Calculated properties

Crystal & Space group & Case & Functional & Energy relative to the unstrained structure [meV/atom] & Axial stress under uniaxial loading (tensile positive) [GPa] \\
\hline
rhombohedral Li$_{2}$TaNbO$_{6}$ & R3, No. 146 & -3% strain along [0001], no Poisson relaxation & optB88-vdW & 7.626 & -7.688 \\
sphalerite-type cadmium telluride & - & -3% [111] uniaxial strain & Stillinger-Weber (force field) & 4.285 & -1.313 \\